[HSE] Ti2N in R-3m: largest magnitude of the magnetisation integrated over one Ti-centred atomic sphere = 0.33 Bohr magnetons
[HSE] CdIrO6Sr3 in R-3c: largest magnitude of the magnetisation integrated over one Ir-centred atomic sphere = 0.50 Bohr magnetons
[HSE] Ag2Mo3OSe6 in P-62m: largest magnitude of the magnetisation integrated over one O-centred atomic sphere = 0.53 Bohr magnetons
[HSE] Ba2F11Mn2 in P32: largest magnitude of the magnetisation integrated over one Mn-centred atomic sphere = 3.23 Bohr magnetons
[HSE] Tl3Fe2Br8 in P1: largest magnitude of the magnetisation integrated over one Fe-centred atomic sphere = 3.91 Bohr magnetons, largest magnitude of the magnetisation integrated over one Br-centred atomic sphere = 0.14 Bohr magnetons
[HSE] Cs3FeO3 in P21/c: largest magnitude of the magnetisation integrated over one Fe-centred atomic sphere = 3.71 Bohr magnetons, largest magnitude of the magnetisation integrated over one O-centred atomic sphere = 0.21 Bohr magnetons
[HSE] BaF12K2V3 in C2/m: largest magnitude of the magnetisation integrated over one V-centred atomic sphere = 1.89 Bohr magnetons
[HSE] La2O6PdSc in C2/m: largest magnitude of the magnetisation integrated over one Pd-centred atomic sphere = 0.56 Bohr magnetons, largest magnitude of the magnetisation integrated over one O-centred atomic sphere = 0.14 Bohr magnetons